Calculations on bis(ethylcyclopentadienyl)ruthenium adsorbed on a full inhibitor layer of chlorotrimethylsilane (bound by SiMe3Cl → SiC3H8Cl* + ½ H2; 1.9 per nm²), less one molecule per cell, on bare (0001) face of ruthenium (simulation cell cross-section 1.57 nm²) with rev-vdW-DF2//r²SCAN+rVV10 (remark: not checked against measurements; includes a rearrangement of the surface; the inhibitors move aside, over an unknown barrier; the reference layer relaxed to a lower form) yield an adsorption energy for molecular (undissociated) adsorption, negative if favorable of -1.40 eV. With r²SCAN ΔSCF, we obtain for a metal with a share of the trapped electrons at an O vacancy (charge 0) in amorphous InGaZnO4 generated with a cooling rate of 3 K/ps (remark: not checked against measurements; a learned potential made the glass) a Ga 2p core-level shift (CLS) averaged over 19 Ga sites and referenced to the mean Ga binding energy in the defect-free film of -0.40 eV, a Ga 2p CLS (min. of 19 Ga sites, site BE minus average Ga BE in the defect-free film) of -0.91 eV, a Ga 2p chemical shift with respect to the average Ga 2p binding energy in the defect-free film, highest of 19 sites where that atom is gallium of 0.09 eV and a dispersion (1 s.d.) of gallium 2p core-level shifts among the 19 such sites occupied by gallium of 0.27 eV. With DFT-r2SCAN, we obtain for an N vacancy near the interface of SiO2 on the polar faces of GaN (1.3 Å into the GaN from interface 1, the Ga face, (0001), of GaN against SiO2, total charge +2, reaction: H in the N vacancy → the vacancy + H on a nearby anion) (remark: one path at one site in one model; only H's modes are counted; not checked against measurements) a forward-barrier shift from zero-point motion with hydrogen of -0.041 eV, a ΔZPE of the forward barrier for D of -0.029 eV, a zero-point shift of the backward barrier, protium of -0.187 eV, a ZPE correction to the reverse activation energy (D) of -0.132 eV, a ZPE(final state) − ZPE(initial state), H isotope of 0.146 eV and a ZPE correction to the reaction energy (D) of 0.104 eV. Calculations on the reaction MoCp(CO)2(NO)* → MoCp(CO)(NO)* + CO* on Mo(110) precovered with 11.4 H per nm² (cell cross-section 1.75 nm^2) with r²SCAN+rVV10//rev-vdW-DF2 (remark: the same calculation in rev-vdW-DF2 missed its lab check on clean surfaces' barriers; the barrier may be too high, as the path starts above the reactants' lowest state) yield a transition-state energy referenced to the vapor-phase reactant of -4.77 eV and a ΔΔE_TS (covered − clean, each vs. gas phase) of 1.47 eV. Calculations on a freestanding ZrO2 membrane with (011) faces and 12 cation layers, derived from the polar oIII polymorph (Pca2_1) (P ∥ c, F⁻(ads) on the P+ face and substitutional F_O on the P− face, 1 of each per 38 Å² cell) with r²SCAN+rVV10 (remark: not checked against measurements) yield a mean bond length in cation plane 1 from the P+ surface of 2.084 Å, a mean bond length in cation plane 2 from the P+ surface of 2.142 Å, a mean bond length in cation plane 3 from the P+ surface of 2.151 Å, a mean bond length in cation plane 4 from the P+ surface of 2.149 Å, a mean bond length in cation plane 5 from the P+ surface of 2.148 Å and a mean bond length in cation plane 6 from the P+ surface of 2.148 Å. With DFT-r2SCAN, we obtain for t-HfO2:Gd (P42/nmc) with 6.25% Gd on the cation sublattice and 1.56% charge-compensating V_O on the O sublattice (polar-phase (111) in-plane lattice, ε∥ = +2%, this phase in its lowest-energy epitaxial orientation, single quasirandom Hf30Gd2O63 supercell) (remark: not checked against measurements; the tetragonal cell is distorted, and is tetragonal only on average) a smallest pseudocubic lattice constant of 5.112 Å, a pseudocubic lattice parameter bpc, with apc ≤ bpc ≤ cpc of 5.117 Å and a longest pseudocubic axis of 5.230 Å. With r²SCAN+rVV10, we obtain for wurtzite GaN with Zn on 6.25% of the cation sites and Mo on 2.08% of the cation sites (stress-free, one quasi-random Ga44Zn3MoN48 cell, single domain) (remark: not checked against measurements) a piezoelectric tensor element e33 of 0.78 C/m2, a piezoelectric tensor element e31 of -0.45 C/m2, a piezoelectric tensor element e15 of -0.29 C/m2 and an e31,f of -0.66 C/m2. Calculations on a surface W atom (bonded to H and 10 W, and to 2 C of the adsorbate; 0.1 Å above the adsorbate-free surface's top heavy atom) beside reacted acetic acid (split into C2H4O (on W) and O (on W)) on adsorbate-free W (110) facet (adsorbate coverage of 0.88 per nm²) with r²SCAN+rVV10 (remark: other products may be lower) yield an interatomic distance between bonded W and H atoms of 2.03 Å, a shortest W-W bond distance of 2.68 Å, a d_max(W–W) of 3.22 Å, a distance from W to the nearest C atom of the adsorbate of 2.31 Å and a distance from W to its farthest bonded C neighbour in the adsorbate of 2.51 Å. With LC-ωPBE-D3(BJ)/SMD//B3LYP-D4, we obtain for the aqueous cleavage of the Si-Si bond of Si(OH)2-Si on an edge of a ten-atom cage cut from silicon and capped with H, as on a (100) face (a cluster model of silicon) by HF (3 further explicit waters, etchant at 1 mol/L, associative path) (remark: this method missed its lab check; the vibrations don't confirm a saddle) a maximum Gibbs energy rise from the reactants or any minimum to a later transition state at 25 °C of 78.9 kJ mol⁻¹ and a base-10 logarithm of the per-bond Eyring rate in s⁻¹ at 25 °C and an etchant concentration of 1 mol L⁻¹ of -1.0. With DFT-PBEsol, we obtain for an epitaxial Co monolayer with the in-plane lattice constant of its Cu(100) substrate (remark: the added element's arrangement is assumed) an E_vac − EF of 4.96 eV. With HSE06+rVV10 on r²SCAN+rVV10 geometries, we obtain for Al/1H-WSe2 free-standing monolayer with two adjacent top-face Se monovacancies (one Al atom) (landing site when arriving from above, periodic 79-atom sheet) an E_HOMO vs. vacuum level on the side with the atom of -5.37 eV and a LUMO energy relative to the vacuum level on the atom's side of -4.42 eV. With PBE0-D3(BJ)//ωB97X-D3(BJ), we obtain for gaseous GaFI2 (name: fluorodiiodogallium) (remark: not checked against measurements; probably a little low, as the bonds to iodine come out too short) a vertical electron affinity of 0.86 eV and an anion vertical electron detachment energy (VEDE) of 3.04 eV.